First-principles data

formula; symmetry; theory; remark; bulk modulus K [GPa]
MgScPtAg; F-43m, No. 216; PET-OMAD-S (machine-learned potential); -; 107
Ni2CuAl; Pmmm; MACE-MPA-0 (machine-learned potential); -; 160
Be2CdZnS4; P3m1, No. 156; GAM; -; 67
Hg2AtBr3; Cm, No. 8; PET-MAD-S 1.6+D3(BJ) (machine-learned potential); -; 10
Cs2CaCd2S4; C2/m, No. 12; MACE-MPA-0 (machine-learned potential); -; 24
FrRbK2OI2; I4mm, No. 107; N12; -; 9
SrMgCo2Si2; P-3m1, No. 164; HSE06; doubtful; 63
Sr2AuAg; P4/mmm, No. 123; HSE06; -; 30
Fr4ZnP2; R-3m, No. 166; PBEsol; -; 15
WNi3Ga2; P4/mmm, No. 123; PET-OMat-S (machine-learned potential); -; 178
TeSe3O12; P2, No. 3; MACE-MPA-0 (machine-learned potential); -; 74
PbAg2S2; P-3m1; PBEsol; -; 71